{"formula": "Nb36CrSi23 (niobium chromium silicide)", "sg": "Pmm2", "xc": "r2SCAN", "bulk modulus [GPa]": 199}